First-principles data

crystal & symmetry & theory & average volume per atom [Å³ per atom] \\
\hline
Pb$_2$SnNbO$_6$ & R3m, rhombohedral & SevenNet-l3i5 (machine-learned potential) & 16.3 \\
Co$_2$PtNiSi$_2$ & P$\bar{4}$m2, tetragonal & DFT (r2SCAN) & 12.8 \\
BeCdSeTe & Pmm2 & DFT-PBEsol & 24.8 \\
Mn$_3$WB$_8$ & Fmmm, orthorhombic & MACE-MPA-0 (machine-learned potential) & 7.7 \\